compound	system	functional	result
first transition state (TS1) along the pathway by which H3PO4 breaks the Sn–O bond of Sn(OH)-OSnOH (a cluster representing SnO) in water	3 further explicit waters, etchant at 1 mol/L, a path on which the metal first binds the new group; at this point: Sn-O forms	B3LYP-D4/C-PCM	Sn–O distance to the leaving group 2.169 angstrom; abs(ν_imag) 47 1/cm; incipient Sn–O bond length 2.997 angstrom; angle between the incoming and leaving groups at the reaction center 60 degrees
second intermediate in the aqueous cleavage of the Sn-O bond of SnF3-OSi(OH)3 (a cluster model of a silicate of Sn) by HCl	3 further explicit waters, etchant at 1 mol/L, its parts already together, a path on which the metal first binds the new group; at this point: with the bond whole and a new group other than water on the metal	B3LYP-D4/C-PCM	Sn–O distance to the leaving group 2.164 angstrom; new Sn–Cl bond length 2.380 angstrom; angle between the newly formed bond and the leaving-group bond 92 degrees